Computed values

gas-phase ion-pair formation e⁻ + Ir(Me-amd)(CO)2 → Ir(Me-amd)(CO)⁻ (rearranged) + CO⁺ + e⁻, Me-amd: N,N'-dimethylacetamidinato by ωB97M-V//ωB97X-D3(BJ) (remark: not checked against measurements) => thermochemical threshold at 0 K 15.59 eV
glassy ZrO2, reaction Zr-O + H2O → Zr-OH + H-O of one molecule with one Zr-O bond, for one 1.99 Å Zr–O bond chosen for its low-energy transition state, attacked Zr coordinated by 6 O, leaving O by 2 Zr, Zr–O–Zr angle 119° by PBE0-D3(BJ) on r2SCAN+rVV10 geometries (remark: not checked against measurements; a learned potential made the glass; other bonds change too; the search is unsure in glasses with a metal) => initial-state energy (molecule next to the bond) referenced to the free gas and the bare glass -0.37 eV